{"formula": "indium(III) arsenide (InAs)", "sg": "Imm2, #44", "case": "under +2.25% of biaxial strain in the (110) plane", "xc": "vdW-DF-C09", "theoretical gap between the highest occupied and lowest unoccupied levels [eV]": 0.000}
{"formula": "TiSn3Se8", "sg": "P-3m1, #164", "xc": "PBE", "theoretical gap between the highest occupied and lowest unoccupied levels [eV]": 0.000}